Formula & Symmetry & Method & Remark & Energy of mixing from CaC2N2S2 and CaC2N2Se2 in the C2/c structure [meV/atom] \\
\hline
ordered CaC$_{2}$N$_{2}$Se$_{0.5}$S$_{1.5}$ & P1 & HSE & doubtful: the cell and its end members may not have kept one structure & 1.534 \\